Calculated properties

r2SCAN gives a (101)-oriented Sr$_{2}$Pb$_{2}$EuCu$_{3}$O$_{8}$ surface (P4/mmm) (top layer 0.5 O (out of CuO$_{2}$), then a half layer of Cu, CuO$_{1.5}$ (out of CuO$_{2}$) and O) an isotropic surface stress f (tensile positive) of 1.0 N/m.

r2SCAN predicts that a (101)-oriented manganese mononitride surface (Pmmn) (top layer 3 Mn, then 2 N) has an isotropic surface stress f (tensile positive) of -0.3 N/m.

r2SCAN+rVV10 gives a (10$\bar{1}$7)-oriented GeAs$_{2}$Se$_{4}$ surface (R$\bar{3}$m) (top layer a half layer of GeAs$_{2}$Se$_{2}$, then Se) an isotropic surface stress f (tensile positive) of -0.1 N/m.

r2SCAN predicts that the (100) facet of AuSn intermetallic (P2$_{1}$/m) (top layer Au, then Sn) has an isotropic surface stress f (tensile positive) of 0.8 N/m.

r2SCAN+rVV10 gives the (10$\bar{1}$0) facet of palladium telluride Pd$_{2}$Te$_{3}$ (P$\bar{3}$m1) (top layer 3 Te, then 4 Pd) an isotropic surface stress f (tensile positive) of 2.2 N/m.

r2SCAN gives the (201) surface of Mn2FeB2 (P4/mbm) (ending in B over Mn) an isotropic surface stress f (tensile positive) of 1.8 N/m.

r2SCAN predicts that the (01$\bar{1}$2) facet of calcium gallium arsenide CaGa$_{2}$As$_{2}$ (R$\bar{3}$m) (top layer a half layer of Ca, then Ga) has an isotropic surface stress f (tensile positive) of 1.1 N/m.

r2SCAN+rVV10 predicts that the (011) surface of Hg3Bi4Sb2 (P-1) (ending in half a plane of Hg over Bi2Sb, pattern: 1 of 2 that end so) has an isotropic surface stress f (tensile positive) of -0.4 N/m.

r2SCAN predicts that a (010)-oriented Y$_{2}$As$_{4}$O$_{9}$ surface (P$\bar{1}$) (top layer YO, then AsO) has an isotropic surface stress f (tensile positive) of 1.0 N/m.

r2SCAN predicts that a (010)-oriented Cu$_{3}$PSe$_{2}$S$_{2}$ surface (Pmn2$_{1}$) (top layer Cu$_{2}$S$_{2}$, then CuPSe) has an isotropic surface stress f (tensile positive) of -0.1 N/m.

r2SCAN predicts that the (100) surface of Nb2O3 (C2/c) (ending in O over Nb) has an isotropic surface stress f (tensile positive) of 1.3 N/m.

r2SCAN gives the (100) facet of scandium indium selenide Sc$_{2}$InSe$_{4}$ (Cmcm) (top layer Sc$_{2}$InSe$_{4}$, then Sc$_{2}$InSe$_{4}$) an isotropic surface stress f (tensile positive) of 1.1 N/m.